Calculated properties

The etch step (*O)2SiF2 + HCl(g) + NH3(g) → (*O)SiClF2 + *OH + NH3(g) (HCl breaking the Si-O back bond, with NH3 as the proton's relay; once the site has reacted with 1 HF) on OH-terminated amorphous SiO2 (4.1 OH nm⁻²) (at the Si that starts bonded to F at 1.57, F at 1.58, O at 1.60 and O at 1.61 Å, whose 1.61 Å bond breaks, 1.45 nm² cell) was studied in RPBE//r2SCAN+rVV10 (remark: r2SCAN+rVV10 missed its lab check on barriers; a higher saddle may lie on the way; a proton is already shared or passed in the adsorbed state; one patch of a glass that a learned potential made; one site of one small amorphous model; the saddle covers only a later part of the step; the surface is metastable, as it has a lower form), where its E(TS) − E(adsorbed reactants) equals 1.08 eV and its overall reaction barrier, taken as the greatest climb from any state to a later one on the energy profile including desorption equals 1.17 eV.
Within HSE06-D3(BJ)//r2SCAN+rVV10, the reaction H* + H* → H2(g) (recombinative desorption) at two bonded surface atoms (In-H and P-H) on otherwise clean InP(111)A-2×2 (1.80 nm² cell) (remark: r2SCAN+rVV10 missed its lab check on barriers; a higher saddle may lie on the way) is found to have a reaction barrier of 1.67 eV and a reverse barrier from the adsorbed products of 1.55 eV.
The etch step CF4(g) → CF3 (on 1 Al and 1 O) + F (on 1 Al) (CF4 breaking its C-F bond) on Al2O3 (amorphous, clean surface) (1.11 nm² cell) was studied in HSE06-D3(BJ)//r2SCAN+rVV10 (remark: not checked against measurements; one patch of a glass that a learned potential made), where its E(TS) − E(adsorbed reactants) equals 1.78 eV, its E(TS) − E(separated reactants) equals 1.57 eV, its back-reaction barrier equals 3.88 eV and its largest energy rise from any state to a later one on the reaction profile (overall barrier) equals 1.78 eV.
Within ωB97M-V//r2SCAN+rVV10 with a CCSD(T) cluster correction, the reaction PH3(g) + Cl* → PH2* + HCl(g) (exchange with a surface group; the two bonds swap partners) at a surface Sn atom next to Ge on Cl-covered Ge(001)-2×1 (2.56 nm² cell) (remark: not checked against measurements) is found to have a surface reaction barrier from the adsorbed reactant, E_act of 0.82 eV, an apparent activation energy (TS relative to the separated reactants) of 0.61 eV, a reverse barrier from the adsorbed products of 0.62 eV and an energetic span of the reaction path, desorption included (largest rise from any state to a later one) of 0.82 eV.